DFT results

Within HLE16, the (11-20) surface of B2PSb (space group R3m) (10.4 Å film) is found to have an EA of 5.32 eV.
An ultrathin sheet of In<sub>2</sub>Ga<sub>6</sub>Se<sub>7</sub>S (space group Cm) (1 layer thick) was studied in HSE06+D3, where its EA equals 3.61 eV.
Within HSE, an ultrathin sheet of HPbOI (space group C2/m) (1 layer thick) is found to have an EA of 2.76 eV.
An ultrathin sheet of La<sub>2</sub>GeI<sub>2</sub> (space group P-3m1) (thickness of 3 layers) was studied in HSE06+D3(BJ), where its EA equals 4.48 eV.
The (100) surface of Cu<sub>2</sub>InAlS<sub>2</sub>Se<sub>2</sub> (space group C2) (8.3 Å thick film) was studied in HSE, where its EA equals 3.38 eV.
A sheet of Al2Te5 (space group C2/m) (3 layers) was studied in r2SCAN+D4, where its EA equals 3.67 eV.
Within r2SCAN+rVV10, the (010) surface of SrSn<sub>5</sub>Te<sub>6</sub> (space group C2/m) (20.2 Å thick film) is found to have an EA of 4.40 eV.
The (001) surface of Rh<sub>2</sub>WO<sub>6</sub> (space group P4<sub>2</sub>/mnm) (18.0 Å thick film) was studied in HSE (remark: doubtful: this k-mesh is coarse for a metal), where its EA equals 3.65 eV.
Within r²SCAN, the (010) surface of MgHgZnS3 (space group Imm2) (8.0 Å film) is found to have an EA of 4.09 eV.
The (010) surface of TiWO<sub>5</sub> (space group Cm) (3.8 Å thick film) was studied in GGA-PBEsol, where its EA equals 4.26 eV.
Within GGA-PBEsol, the (010) surface of HgSnS (space group P2<sub>1</sub>/m) (11.9 Å thick film) is found to have an EA of 4.18 eV.
The (010) surface of TlGeI3 (space group Pnma) (4.3 Å film) was studied in sX-LDA, where its EA equals 3.33 eV.
The (100) surface of BaMgBiF (space group P4/nmm) (13.9 Å thick film) was studied in PBEsol+D3, where its EA equals 1.90 eV.
The (11-20) surface of SiSn (space group P6<sub>3</sub>mc) (hydrogen-terminated film, 8.4 Å thick) was studied in HSE, where its EA equals 3.01 eV.
An ultrathin sheet of aluminium oxychloride was studied in GGA-PBEsol, where its EA equals 3.85 eV.
Within DFT-LDA, the (010) surface of Sc<sub>4</sub>GaN<sub>5</sub> (space group Immm) (8.9 Å thick film) is found to have an EA of 3.46 eV.
Within r²SCAN, the (100) surface of Cd<sub>2</sub>Hg<sub>2</sub>ZnSe<sub>5</sub> (space group I-4m2) (8.5 Å thick film) is found to have an EA of 4.50 eV.
The (10-10) surface of magnesium nitride (space group P6<sub>3</sub>/mmc) (12.0 Å thick film) was studied in vdW-DF-cx, where its EA equals 3.16 eV.
A sheet of WSSe (space group Pnma) (3 layers) was studied in rev-vdW-DF2, where its EA equals 3.91 eV.
Within DFT-LDA, the (100) surface of Ca<sub>2</sub>CdSbBi (space group Cmc2<sub>1</sub>) (9.3 Å thick film) is found to have an EA of 3.82 eV.
Within r²SCAN, the (11-20) surface of PbSnSe<sub>2</sub> (space group R-3m) (8.5 Å thick film) is found to have an EA of 3.53 eV.
Within DFT-LDA, the (010) surface of Cd<sub>5</sub>S<sub>3</sub>SeTe (space group Imm2) (4.3 Å thick film) is found to have an EA of 3.97 eV.
The (001) surface of sodium hydrogen difluoride (space group Pnnm) (8.6 Å thick film) was studied in BLYP, where its EA equals 1.35 eV.
Within revTPSS, the (010) surface of MgCdS<sub>2</sub> (space group Cm) (10.2 Å thick film) is found to have an EA of 3.65 eV.